DFT results

When CeAu2In (space group Fm-3m) is calculated with r2SCAN (remark: doubtful), the mean Fermi velocity ⟨vF⟩ is 4.881 10⁵ m/s.

We ran PBEsol on AuCu3-type GdSn3 (remark: not the ground state; doubtful) and found that its mean Fermi velocity ⟨vF⟩ is 5.268 10⁵ m/s.

We ran PBEsol on Si (space group Pm-3m) (remark: doubtful) and found that its mean Fermi velocity ⟨vF⟩ is 13.06 10⁵ m/s.

When Ta3Al (space group P4/mmm, No. 123) is calculated with N12 (remark: doubtful), the mean Fermi velocity ⟨vF⟩ is 3.504 10⁵ m/s.